First-principles data

Within SCAN+rVV10, CuCN (#183) (+2.4% biaxial strain in the (11-20) plane, other dimensions held) is found to have a theoretical direct gap Eg,dir of 1.614 eV.